DFT results

At the r2SCAN meta-GGA level, Cd replacing Al (next to 8 Al and 4 Nb) in TiNbAl₆ (space group P4/mmm, No. 123) (substituted fraction x = 1/24) shows a N(E) within ~0.4 eV of EF of 0.346 states/eV per atom.
At the DFT (PBE) level, NbW₂O₈ (space group Amm2, No. 38) shows a Nb–neighbour distance averaged over the 6 closest atoms of 2.050 Å.
At the r2SCAN+D3(BJ)-ATM level, Ga₂AlAs₃(100) (space group Imm2, No. 44) (4.0 Å thick film) shows a surface formation energy of 0.72 J m-2.
According to PBE+D3(BJ), a free-standing 2D crystal of ordered Mg₀.₅Zn₀.₅Br₂ (space group P2/m, No. 10) (1 layer thick) has a mean distance to the closest neighbouring atom of 2.642 Å, a height difference Δz between the highest and lowest atoms of 3.034 Å, an a-axis length of 3.779 Å and a cell length b of 6.547 Å.
At the PBE0@PBE level, the (010) surface of Sr2HfO4 (space group Pbam) (10.3 Å film) shows an E_vac − E_VBM of 5.98 eV.
According to PET-MAD-S 1.6+D3(BJ) (machine-learned potential), Hf3TiSe8 (space group C2/m) has a minimum optical phonon frequency ω_min at the Γ point (imaginary modes negative) of 47.10 cm^-1.
According to DFT (PBEsol), a neutral Ge self-interstitial in GeSi₁₁ (space group P3m1, No. 156) (48-atom supercell, Si-rich conditions) (remark: doubtful) has an E_form of 2.15 eV.
According to r2SCAN meta-GGA, a neutral Ga antisite on the P site (site 1 of 4) in In₂Ga₅P₇ (space group Imm2, No. 44) (28-atom supercell) has a mean outward NN displacement Δr around the defect of 0.059 Å and a largest displacement of a host atom of 0.127 Å.
According to optB86b-vdW, N replacing C (site 1 of 3) in tetratantalum hafnium pentacarbide (space group R3̄m, No. 166) (doped with 5% nitrogen) has a N(E) within ~0.4 eV of EF of 0.274 states/eV per atom.
At the PBEsol+D3(BJ) level, α-sodium aluminate(112̄0) (space group R3̄m, No. 166) (5.7 Å thick film) shows an E_vac − E_VBM of 5.57 eV.
At the DFT (PBE) level, CaPbSn₂ (space group P2/m, No. 10) (remark: doubtful) shows a N(E) within ~0.4 eV of EF of 0.470 states/eV per atom.
According to DFT-LDA, Se substituting for Bi in Al2SbBi (space group P-4m2) (25% Se) has an a-axis length of 4.349 Å, a cell parameter along the c axis of 6.194 Å, a mean dopant–neighbour distance over the 4 closest atoms of 2.611 Å and a volumetric strain based on volume per atom of -2.297 %.
At the r2SCAN+D3(BJ) level, a free-standing 2D crystal of SnCuO₂ (space group P4mm, No. 99) (1 layer thick) shows an E_form of -0.83 eV atom⁻¹.
At the rSCAN level, a free-standing 2D crystal of 3R-molybdenum disulfide (space group R3m, No. 160) (2-layer slab) shows an electron effective mass m* of 0.45 m_0.
At the DFT (PBE) level, CoNiSi₂(010) (space group Pmc2₁, No. 26) (11.6 Å thick film) shows a surface formation energy of 2.91 J m-2.
At the DFT (PBEsol) level, In2Al5AsSb6 (space group Cm) shows an average volume per atom of 29.5 Å³ per atom.
At the revPBE+D3(BJ) level, N replacing O in portlandite (CaH₂O₂) (substituted fraction x = 1/12) shows a total magnetization of the cell of 1 μ_B and a highest spin magnetic moment among all atomic sites of 0.763 μ_B.
At the r2SCAN meta-GGA level, a neutral Al vacancy (site 2 of 3) in InAl3O6 (space group R3) (40-atom cell) shows a mean outward NN displacement Δr around the defect of 0.205 Å and a largest displacement of a host atom of 0.307 Å.
According to r2SCAN meta-GGA, Al₁₀Sb₅PAs₄ (space group P1, No. 1) has a hole effective mass (harmonic mean over directions) of 0.350 m_0.
According to r2SCAN meta-GGA, NiSi₂P₃(100) (space group Imm2, No. 44) (10.5 Å thick film) (remark: doubtful: it includes the strain energy of another functional's geometry) has a surface formation energy of 1.08 J m-2.
In the lab, bulk CdSe (hexagonal, P63mc) shows a band gap of 1.7 eV. According to DFT (PBE), a (101̄0) slab of cadmoselite (cadmium selenide) (15.2 Å thick film) has a theoretical Eg^dir of 1.005 eV.
At the revPBE+D3(BJ) level, Cd2TeSe (space group P-4m2) shows an elastic Debye temperature θD of 156.0 K.
According to DFT (PBEsol), S substituting for N (site 1 of 2) in β-Si3N4 (space group P63/m) (1 in 16) (remark: doubtful) has a total magnetization of the cell of 0.156 μ_B and a highest spin magnetic moment among all atomic sites of 0.010 μ_B.
In experiments on MoAlB (Cmcm), the band gap is 0 eV (metallic, no gap). According to DFT (PBEsol), MoAlB MAB phase (space group Cmcm) has a theoretical bandgap of 0.00 eV.
At the DFT (PBE) level, C38-type manganese aluminum germanide(100) (5.8 Å thick film) (remark: doubtful: it includes the strain energy of another functional's geometry) shows a surface formation energy of 1.40 J m-2.
According to BLYP, Ru₂Pt(010) (space group Immm, No. 71) (5.7 Å thick film) has a work function φ of 4.43 eV.
At the DFT-LDA level, a (0001) film of Cu (about 10 Å thick, with Co for the outermost Cu) shows a N(E) within ~0.2 eV of EF of 0.959 states/eV per atom, a degree of spin polarisation around EF of -64.21 % and a highest spin magnetic moment among all atomic sites of 1.762 μ_B.
At the MACE-MPA-0 (machine-learned potential) level, Te substituting for S (site 5 of 6) in MgZn2S3 (space group P3m1) (1 in 24) shows a substitution energy of 1.82 eV.
Measurements on Al2O3 (phase not stated) find a mean surface energy of 0.905 J/m² (face). According to MACE-MPA-0 (machine-learned potential), alumina(112̄0) (space group R3̄, No. 148) (4.8 Å thick film) has a surface formation energy of 1.34 J m-2.
According to DFT (PBE), TiTa (space group Cmmm) has an a-axis length of 3.276 Å, a cell length b of 4.642 Å, a cell parameter along the c axis of 4.646 Å, a mass density of 10.75 g/cc, a mean distance to the closest neighbouring atom of 2.841 Å and a shortest interatomic distance d_min of 2.841 Å.
At the r2SCAN meta-GGA level, CeZr3O8 (space group Pm-3m) (remark: doubtful) shows an electron effective mass m* of 7.85 m_0.
At the DFT (PBE) level, TaNbO5 (space group Pmc21) shows a bulk modulus of 21 GPa.